crystal	symmetry	system	theory	remark	surface energy σ [J/m2]	observed
W2Co2BP	Pmn21	(010) surface, 17.5 Å film	MACE-MPA-0 (machine-learned potential)	-	2.7	-
wurtzite MgTe	P63mc	(10-10) surface, 4.0 Å film	PET-OMAD-S (machine-learned potential)	-	0.3	-
Ta3CN2(010) surface	#38	film thickness 18.5 Å	DFT-PBE	-	3.0	-
2H-AlAgO2(11-20) surface	-	film thickness 4.3 Å	DFT-PBEsol	-	1.5	-
WTa(100) surface	#65	film thickness 6.5 Å	SevenNet-0 (machine-learned potential)	-	3.5	-
C54 TiGe2(100) surface	-	film thickness 6.2 Å	DFT (r2SCAN)	doubtful: it includes the strain energy of another functional's geometry	1.6	-
VNbO5(010) surface	#8	film thickness 5.6 Å	DFT-PBEsol	-	0.5	-
MnNi2Al	Fm-3m	(110) surface, 6.1 Å film	DFT (LDA)	doubtful: it includes the strain energy of another functional's geometry	2.4	-
beta-Co(001) surface	-	film thickness 6.9 Å	DFT-PBEsol	-	3.0	Co (Fm-3m): mean surface energy 2.282 J/m² (high temperature, near melting point)
Ni2SrGe2(100) surface	#139	film thickness 6.2 Å	DFT-PBEsol	-	1.2	-
ScInN2	C2/m	(100) surface, 9.7 Å film	DFT-PBEsol	-	2.2	-
ordered Sn0.5Ge0.5O2(001) surface	#88	film thickness 10.7 Å	MS2	doubtful: it includes the strain energy of another functional's geometry	0.8	-
Ni2Ge(10-10) surface	#194	film thickness 13.8 Å	DFT-PBEsol	-	1.9	-
wurtzite InSb(11-20) surface	#186	film thickness 4.6 Å	DFT (LDA)	-	0.5	-
MoNbAs2	P-3m1	(10-10) surface, 5.8 Å film	r2SCAN+SOC	doubtful: it includes the strain energy of another functional's geometry	1.2	-
PbSi5C6(10-10) surface	#157	film thickness 14.4 Å	DFT-PBEsol	doubtful: it includes the strain energy of another functional's geometry	2.5	-
FeMn2Ge(100) surface	#40	film thickness 8.2 Å	PET-OMat-S (machine-learned potential)	-	1.6	-
TiZrCS(11-20) surface	#160	film thickness 6.7 Å	DFT-PBE	-	2.0	-
α-quartz BeF2(0001) surface	#152	film thickness 10.6 Å	revTPSS	doubtful: it includes the strain energy of another functional's geometry	0.9	-
MnP-type PdGe	Pnma	(100) surface, 8.6 Å film	PET-OMat-S (machine-learned potential)	-	1.2	-
TaTiSi4(110) surface	#22	film thickness 8.3 Å	PET-OMat-S (machine-learned potential)	-	2.3	-
ordered Hf0.5Ti0.5Si(010) surface	#26	film thickness 10.3 Å	PET-MAD-S 1.6 (machine-learned potential)	-	2.5	-
Ti2CN(110) surface	#123	film thickness 6.4 Å	PW91	doubtful: it includes the strain energy of another functional's geometry	1.5	-
TlYGe(010) surface	#63	film thickness 10.3 Å	PET-OMat-S (machine-learned potential)	-	0.9	-
LuNi4P2	P42/mnm	(001) surface, 8.9 Å film	DFT-PBE	doubtful: it includes the strain energy of another functional's geometry	1.8	-
CrTiC2(11-20) surface	#166	film thickness 5.9 Å	DFT (r2SCAN)	doubtful: it includes the strain energy of another functional's geometry	2.9	-
cubic double perovskite TaYBa2O6(110) surface	-	film thickness 12.0 Å	DFT-PBE	-	1.2	-
cubic BAs(110) surface	-	film thickness 6.8 Å	LAK	doubtful: it includes the strain energy of another functional's geometry	1.6	-
IrRu(11-20) surface	#166	film thickness 6.7 Å	PET-OMAD-S (machine-learned potential)	-	3.2	-
MoW2Si6(001) surface	#21	film thickness 19.8 Å	DFT (LDA)	doubtful: it includes the strain energy of another functional's geometry	2.3	-
ordered NiGa0.5Al0.5(110) surface	#225	film thickness 6.1 Å	DFT-PBEsol	-	1.6	-
Sb3N5	Cmcm	(001) surface, 15.6 Å film	DFT-PBEsol	-	1.7	-